Formula & System & Functional & Remark & Result \\
\hline
clean Ru(0001) & reaction Ru(tmm)(CO)3 → Ru(tmm)(CO)2* + CO* (Ru(tmm)(CO)3 = tricarbonyl(trimethylenemethane)ruthenium) at a full inhibitor layer of 3-hexyne (bound by hexyne → C6H9* + ½ H2; 3.2 per nm²), less one molecule per cell,, 1.57 nm² cell, gas at 10 Pa & transition-state theory on rev-vdW-DF2//r²SCAN+rVV10 & not checked against measurements; from a constrained structure, not a true saddle; the inhibitors move aside, over an unknown barrier; the top may be a constrained point on the way into the layer; with estimated vibrations & Arrhenius activation energy referenced to the adsorbed state at 250 °C 1.43 eV; log10 of the rate constant from the adsorbed state in s⁻¹ at 250 °C -0.9; log10 of the rate constant of the reverse reaction in s⁻¹ at 250 °C -14.1; base-10 logarithm of the reactive sticking coefficient, 250 °C -15.8 \\
amorphous SiO2 with 4.1×10¹⁴ OH/cm² & reaction OctPO3H2 → C8H18O3P* + H* (by O-H scission, opening one of the surface's Si-O bonds; OctPO3H2 = octylphosphonic acid), 2.90 nm² cell, gas at 10 Pa & transition-state theory on rev-vdW-DF2//r²SCAN+rVV10 & this method missed its lab check on sticking probabilities; a lower path may exist; one patch of a glass that a learned potential made; the slab has a lower form & Arrhenius activation energy referenced to the adsorbed state at 250 °C 0.73 eV; log10 of the rate constant from the adsorbed state in s⁻¹ at 250 °C 5.0; log10 of the rate constant of the reverse reaction in s⁻¹ at 250 °C 6.7; log10 of the site-normalised forward rate (s⁻¹) at 250 °C, reverse step neglected 3.4 \\
amorphous HfO2 with 6.7×10¹⁴ OH/cm² & reaction [C4H4N]* + HfCp(NMe2)3 → NMe2* + [C4H4N]Hf(C5H5)(NMe2)2 (HfCp(NMe2)3 = (cyclopentadienyl)tris(dimethylamido)hafnium) at a full inhibitor layer of pyrrole (bound by pyrrole + OH* → C4H4N* + H2O; 3.3 per nm²), less one molecule per cell,, 1.19 nm² cell, gas at 10 Pa & transition-state theory on rev-vdW-DF2//r²SCAN+rVV10 & not checked against measurements; from a constrained structure, not a true saddle; one patch of a glass that a learned potential made; with estimated vibrations & Arrhenius activation energy referenced to the adsorbed state at 250 °C 1.25 eV; log10 of the rate constant from the adsorbed state in s⁻¹ at 250 °C -1.7; log10 of the rate constant of the reverse reaction in s⁻¹ at 250 °C 1.6; base-10 logarithm of the reactive sticking coefficient, 250 °C -10.0 \\
amorphous Si3N4 with 4.3 NH2 and 4.3 NH per nm² & reaction Ru(chd)(CO)3 → Ru(chd)(CO)2* + CO (Ru(chd)(CO)3 = tricarbonyl(1,3-cyclohexadiene)ruthenium) at a full inhibitor layer of acetic acid (bound by AcOH + NH2* → C2H3O2* + NH3; 4.3 per nm²), less one molecule per cell,, 1.16 nm² cell, gas at 10 Pa & transition-state theory on ωB97M-V//r²SCAN+rVV10 & not checked against measurements; an unconfirmed saddle; its edge-sharing tetrahedra may be unusually reactive; one patch of a glass that a learned potential made; the slab has a lower form; with estimated vibrations & Arrhenius activation energy referenced to the adsorbed state at 250 °C 1.50 eV; log10 of the rate constant from the adsorbed state in s⁻¹ at 250 °C -0.6; log10 of the rate constant of the reverse reaction in s⁻¹ at 250 °C 6.5; base-10 logarithm of the reactive sticking coefficient, 250 °C -11.2 \\
bare W(110) & reaction HfI4 → HfI3* + I* at a full inhibitor layer of acetic acid (bound by AcOH → C2H3O2* + ½ H2; 7.4 per nm²), less one molecule per cell,, 1.48 nm² cell, gas at 10 Pa & transition-state theory on optB88-vdW//r²SCAN+rVV10 & not checked against measurements; the inhibitors move aside, over an unknown barrier; with estimated vibrations & Arrhenius activation energy referenced to the adsorbed state at 250 °C 1.66 eV; log10 of the rate constant from the adsorbed state in s⁻¹ at 250 °C -3.8; log10 of the rate constant of the reverse reaction in s⁻¹ at 250 °C 11.6; log10 of the site-normalised forward rate (s⁻¹) at 250 °C, reverse step neglected -12.4 \\
clean Cu(111) & reaction Ru(EtCp)2 → C14H17Ru* + H* (by C-H scission; Ru(EtCp)2 = bis(ethylcyclopentadienyl)ruthenium) at a full inhibitor layer of ethanethiol (bound by EtSH → C2H5S* + ½ H2; 6.1 per nm²), less one molecule per cell,, 1.48 nm² cell, gas at 10 Pa & transition-state theory on rev-vdW-DF2//r²SCAN+rVV10 & not checked against measurements; with estimated vibrations & Arrhenius activation energy referenced to the adsorbed state at 250 °C 1.48 eV; log10 of the rate constant from the adsorbed state in s⁻¹ at 250 °C -0.4; log10 of the rate constant of the reverse reaction in s⁻¹ at 250 °C 8.9; base-10 logarithm of the reactive sticking coefficient, 250 °C -13.2 \\
amorphous InGaZnO4 with 6.9×10¹⁴ OH/cm² & reaction [C6H6N]* + MoO2Cl2 → Cl* + [C6H6N]MoO2Cl at a full inhibitor layer of aniline (bound by aniline + OH* → C6H6N* + H2O; 4.3 per nm²), less one molecule per cell,, 1.16 nm² cell, gas at 10 Pa & transition-state theory on rev-vdW-DF2//r²SCAN+rVV10 & not checked against measurements; an unconfirmed saddle; one patch of a glass that a learned potential made; the slab has a lower form; with estimated vibrations & Arrhenius activation energy referenced to the adsorbed state at 400 °C 0.91 eV; log10 of the rate constant from the adsorbed state in s⁻¹ at 400 °C 6.4; base-10 logarithm of the reactive sticking coefficient, 400 °C -5.7 \\
clean TiN(100) surface & reaction Ru(PhEt)(Et-chd) → Ru(PhEt)* + Et-chd* (Ru(PhEt)(Et-chd) = (1-ethyl-1,4-cyclohexadiene)(ethylbenzene)ruthenium) at a full inhibitor layer of 3-hexyne (bound by hexyne → C6H9* + ½ H2; 2.8 per nm²), 1.78 nm² cell, gas at 10 Pa & transition-state theory on r²SCAN+rVV10 & not checked against measurements; from a constrained structure, not a true saddle; with estimated vibrations & Arrhenius activation energy referenced to the adsorbed state at 250 °C 3.99 eV; log10 of the pre-exponential factor for the reaction from the adsorbed state in s⁻¹ at 250 °C 13.9; log10 of the rate constant from the adsorbed state in s⁻¹ at 250 °C -24.5; base-10 logarithm of the reactive sticking coefficient, 250 °C -36.5 \\